DFT results

GGA-PBEsol predicts that ordered ZnSn0.5Si0.5Sb0.5P1.5 (#1) has a lowest zone-centre optic mode frequency (negative when imaginary) of 72.33 cm⁻¹.
LDA gives RbCaCO3F (P-6m2) a lowest zone-centre optic mode frequency (negative when imaginary) of 86.21 cm⁻¹, a ⟨ε∞⟩ of 2.608, a long-wavelength index of refraction (isotropic average) of 1.615 and an optical anisotropy Δn (ne − no) of -0.125.
PET-OMAD-S+D3(BJ) (machine-learned potential) gives CsRbLi2HfSe4 (P2) a lowest zone-centre optic mode frequency (negative when imaginary) of 39.19 cm⁻¹.
MACE-MPA-0 (machine-learned potential) predicts that IrBaGe2 (#166) has a lowest zone-centre optic mode frequency (negative when imaginary) of 64.65 cm⁻¹.
HSE03 gives VRh (Pmma) a lowest zone-centre optic mode frequency (negative when imaginary) of -74.29 cm⁻¹.
EAM (force field) gives D0a Cu3Ti (-1% [100] uniaxial strain) a lowest zone-centre optic mode frequency (negative when imaginary) of 76.76 cm⁻¹.
r²SCAN gives Mn2SrAs2 (#164) (remark: not the ground state; doubtful: it relaxed to a cell whose proportions differ from the given one's by over 8%) a lowest zone-centre optic mode frequency (negative when imaginary) of 89.17 cm⁻¹.
GGA-PBEsol predicts that CdLi2SiSe2STe (#8) (under biaxial strain of +1.6% in the (001) plane) has a lowest zone-centre optic mode frequency (negative when imaginary) of 50.36 cm⁻¹, a ⟨ε∞⟩ of 6.276 and a long-wavelength index of refraction (isotropic average) of 2.505.
r²SCAN gives SnY2CaO6 (#146) (under biaxial strain of +3% in the (10-10) plane) a lowest zone-centre optic mode frequency (negative when imaginary) of 140.7 cm⁻¹.
GGA-PBEsol gives Ag2CdGeS3Se (Cm) a lowest zone-centre optic mode frequency (negative when imaginary) of 31.19 cm⁻¹.
r²SCAN predicts that Mg2ZnC3N6 (C2/m) (at 8 GPa) has a lowest zone-centre optic mode frequency (negative when imaginary) of 149.4 cm⁻¹, a ⟨ε∞⟩ of 3.722 and a long-wavelength index of refraction (isotropic average) of 1.929.
GGA-PBEsol gives palladium diphosphide (#15) a lowest zone-centre optic mode frequency (negative when imaginary) of 117.9 cm⁻¹, a mean κ_lat (T = 300 K) of 35.50 W/m·K and an orientation-averaged phonon thermal conductivity at 300 K for isotopically pure material of 37.68 W/m·K.
r²SCAN gives CdSr2Se2F2 (#115) a lowest zone-centre optic mode frequency (negative when imaginary) of 61.02 cm⁻¹, a ⟨ε∞⟩ of 4.435 and a long-wavelength index of refraction (isotropic average) of 2.106.
SevenNet-0 (machine-learned potential) predicts that Rb2HgSe (Fm-3m) has a lowest zone-centre optic mode frequency (negative when imaginary) of 39.29 cm⁻¹.
r²SCAN gives Y6C3Se2S (C2/m) (at 4.5 GPa) a lowest zone-centre optic mode frequency (negative when imaginary) of 131.0 cm⁻¹.
r²SCAN+rVV10 gives SiC2O4 (C2/c) a lowest zone-centre optic mode frequency (negative when imaginary) of -77.30 cm⁻¹.
GGA-PBEsol gives RhLu2MgO6 (#148) a lowest zone-centre optic mode frequency (negative when imaginary) of 102.7 cm⁻¹.
GGA-PBEsol predicts that VNbHf4C6 (#12) has a lowest zone-centre optic mode frequency (negative when imaginary) of 122.1 cm⁻¹.
GAM predicts that Sn2PbZnP3Sb (#1) (under biaxial strain of +1% in the (100) plane) has a lowest zone-centre optic mode frequency (negative when imaginary) of 55.27 cm⁻¹.
HSE predicts that ordered LiIn0.5Al0.5SeS (#5) has a lowest zone-centre optic mode frequency (negative when imaginary) of 83.50 cm⁻¹.
GGA-PBEsol gives AgCu2VSe4 (P-42m) a lowest zone-centre optic mode frequency (negative when imaginary) of 56.26 cm⁻¹.
LDA gives C15 Cr2Hf a lowest zone-centre optic mode frequency (negative when imaginary) of 168.4 cm⁻¹.
PET-OMat-S (machine-learned potential) predicts that Al4InN4Sb (#160) has a lowest zone-centre optic mode frequency (negative when imaginary) of 20.65 cm⁻¹.
GGA-PBEsol predicts that Sr3Si5 (P-62m) has a lowest zone-centre optic mode frequency (negative when imaginary) of 108.4 cm⁻¹, a phonon-limited basal-plane resistivity at 300 K of 89.39 uOhm cm, a phonon-limited resistivity along the c axis at 300 K of 93.20 uOhm cm, an electron-phonon coupling constant λ of 0.541 and an electronic MFP λe (T = 300 K) of 4.236 nm.